First-principles data

gaseous Nb(OEt)3 (name: triethoxoniobium) was studied in ωB97M-V//ωB97X-D3(BJ), where its Nb 4d character of the orbital vacated on vertical ionization equals 66 %, its Nb 5s character of the orbital vacated on vertical ionization equals 30 % and its rms radius of the hole orbital for vertical ionization equals 1.6 Å.